DFT results

We ran RPBE-D3//r2SCAN+rVV10 on octafluorocyclobutane adsorbed on amorphous SiO2 with 4.1 OH per nm² (undissociated, 0.69 molecules/nm²) (remark: the same calculation in r2SCAN+rVV10 missed its lab check; one small patch, and a learned potential made the glass; the surface is metastable, as it has a lower form) and found that its binding energy to the surface (negative if bound) is -0.35 eV.
We ran ωB97M-V//r2SCAN+rVV10 on SiMe2Cl2 adsorbed on Si(100)-(2×1), with one Cl on each dimer atom (undissociated, 0.85 molecules/nm²) (remark: not checked against measurements) and found that its binding energy to the surface (negative if bound) is -0.34 eV.